crystal; space group; system; theory; remark; result
monoclinic zirconia; -; C_O-Ti_Zr complex, charge -2, on the O site with 4 Zr at 2.15 to 2.27 Å, atom: Ti with 1 C at 1.90 Å and 6 O at 1.98 to 2.56 Å, part of the defect; HSE06 ΔSCF on r2SCAN geometries; such values missed their lab check, which had only other elements; ΔEB(Ti 2p) relative to Ti_Zr (q = 0) -2.42 eV
TaN; P-62m; In migration by the vacancy mechanism, on Ta's site, paired with a vacancy of Ta; r2SCAN; "not checked against measurements; activation energies built on it missed their lab check"; "activation energy for migration within the (001) plane 4.27 eV; upper-bound activation energy for migration in three dimensions 6.05 eV; highest transition-state energy among the impurity hops, referenced to the ground-state impurity–vacancy complex 0.57 eV"
HZO (HfZrO4); #7; La_Hf-W_Hf complex, polar orthorhombic phase, Hf and Zr in alternate (001) planes, charge -2, spin 3/2, about C1 symmetry, nucleus: W with 6 O at 2.07 to 2.19 Å, part of the defect and with the most spin; DD-PBE0 on HSE06 geometries; "transition-metal guests' couplings missed their lab check; much of the isotropic part may be the PAW potential's error; the PAW potential made test molecules' isotropic parts too large; the orbital term is left out, and may be large; the isotropic part lacks core polarization"; tungsten-183 isotropic HFCC -149 MHz
rutile GeO2; P42/mnm; Ir on Ge's site, net spin 2 μB at charge +1 and 1 μB at charge 0; r2SCAN; such energies were too low in their lab check; "vertical photoluminescence energy for electron capture at charge +1 0.99 eV; vertical optical ionization energy, electron to the conduction band, initial charge state 0 2.31 eV; vertical optical emission energy, defect to valence band, charge 0 before capture 0.19 eV; Franck-Condon photoionization energy for hole release from charge +1 1.51 eV"
molybdenum (Mo); #229; ordered Mg-for-Mo substitution (1 per 16 Mo sites), charge-neutral Mo15Mg cell with Pm-3m symmetry, uniaxial tensile loading along [100], all other stress components relaxed to zero; r2SCAN; -; "E_strain at tensile strain ε = 1% 1.7 meV per atom; E_strain at tensile strain ε = 2.5% 10.3 meV per atom; E_strain at tensile strain ε = 5% 38.6 meV per atom; E_strain at tensile strain ε = 7.5% 81.0 meV per atom; E_strain at tensile strain ε = 10% 133.8 meV per atom; E_strain at tensile strain ε = 12.5% 193.1 meV per atom"
bare, unpassivated (-111) surface of the monoclinic polymorph of HfO2; -; "Cl atom (in Cl3Ge; bonded to Ge, and to Hf of the surface; one of 2 alike) of reacted GeCl4 (split into Cl3Ge (on Hf and O) and Cl (on Hf)), 0.76 nm⁻² coverage"; HSE06 ΔSCF on r2SCAN+rVV10 geometries; "its lab check passed, but had no case like this; other products may be lower"; Cl 2p3/2 BE (vs. E_vac of the adsorbate-free surface, one-point calibration to experiment) 205.60 eV
an extra He atom in amorphous Ti42Si8N50; -; in one cell, at the highest saddle of the easiest endless path, with nearby atoms Ti 1.80, N 1.97, Ti 2.07, Ti 2.11 Å away, without zero-point energy; RPBE on rescaled r2SCAN geometries; "not checked against measurements; a cell of the glass isn't fully settled; the settled glass's own saddles weren't calculated, which makes the barrier unsure; for H in metallic glasses such barriers are mostly above the measured ones; a learned potential made the glass"; "permeation activation energy per atom relative to He gas 3.04 eV; diffusion activation energy 2.41 eV"
NH2/H-terminated AlN(10-10) (one NH2 on each top-layer Al, one H on each top-layer N); -; "N atom (in C3H10AlN2O; bonded to H, N and Al; accepting an H bond from N) of the adsorbed product of the step N-AlMe(OiPr)* + N2H4 → N-Al(OiPr)(NHNH2)* + CH4 (earlier: AlMe2(OiPr) monomer binds at N-H and loses Me as CH4), 1.08 nm⁻² coverage"; PBEsol ΔSCF on r2SCAN+rVV10 geometries; "not checked against measurements; the product may have lower forms"; N 1s binding energy minus that of N bonded to 2 H and N in gaseous N2H4 -3.18 eV
α-quartz silica; -; Mg_Si-V_O complex, N↑ − N↓ equivalent to 0 μB at q = +2 and 1 μB at q = +1, higher-lying local minimum at q = +1; r2SCAN; "it has rearranged away from the named sites; an unsure charge correction; one vibration describes it poorly; such barriers missed their lab check, and real ones can be far lower"; classical hole trapping barrier from configuration-coordinate potential energy curves, defect charge +1 before capture 0.92 eV
Si(001)-2x1 with a chemisorbed Cl layer; -; "band of the Ge-Si stretch of Si bonded to three Cl and Ge (mixed with the symmetric Si-Cl stretch of Cl bonded to Si; skeletal bend at Si bonded to three Cl and Ge; one mode per cell) at the reacting site after the step SiCl2(g) + Cl* → SiCl3* (at a surface Ge atom next to Si), cell area 2.4 nm²"; r2SCAN+rVV10; "not checked against measurements; the product may have lower forms"; IR intensity per cell with the field normal to the surface 0.5 km/mol
amorphous In-Ga-O with In:Ga = 1:5; -; "Ga atom (bonded to 4 O; 2.99 Å from the defect) at an O vacancy with two H 3.9 and 4.1 Å away (charge 0; as two H on metals; the missing O was bonded to 3 Ga; the metals nearest to the vacant site are Ga at 2.1 Å, Ga at 2.1 Å, Ga at 2.8 Å, Ga at 2.9 Å and Ga at 2.9 Å)"; HSE06 on r2SCAN geometries; "such values missed their lab check; a learned potential made the glass; includes a lasting rearrangement of the glass"; ⁷¹Ga quadrupole coupling constant (C_Q) 22.3 MHz
gas-phase dissociative ionization e⁻ + GaMe3(thf) → GaMe3⁺ + THF + 2 e⁻; -; thf: tetrahydrofuran; r2SCAN-D4//ωB97X-D3(BJ); not checked against measurements; thermodynamic energy threshold E_thr at 0 K 8.98 eV